Task: estimate the r2SCAN+D3(BJ) result for Bi3InS6 [R-3m, no. 166] (R-3m order with 17% unlike pairs).
Answer: volumetric mass density 6.176 g/cc, average nearest-neighbor distance 2.718 Å, length of lattice vector a 3.958 Å and lattice parameter c 111.1 Å

Task: estimate the r2SCAN result for TaV3Cu2 [P1].
Answer: volumetric mass density 9.378 g/cc and average nearest-neighbor distance 2.524 Å

Q: What does PBEsol give for CoPd4 [I4/m, no. 87] (spins alternating (110) planes)?
A: The volumetric mass density is 11.59 g/cc and the average nearest-neighbor distance is 2.673 Å.

Task: estimate the PBEsol result for VMo2O8 [P-3m1, no. 164].
Answer: volumetric mass density 3.705 g/cc, average nearest-neighbor distance 1.770 Å, length of lattice vector a 5.565 Å, lattice parameter c 6.197 Å and mean bond length between the V site and its 6 nearest neighbours 1.881 Å